Cu4Ga4S3Se5 [P3m1] was studied in LDA, where its average volume per atom equals 20.3 Å³ per atom.

Within GFN1-xTB (tight binding), Sn2Si3 [Imm2] (under biaxial strain of +1% in the (100) plane) is found to have an average volume per atom of 26.0 Å³ per atom.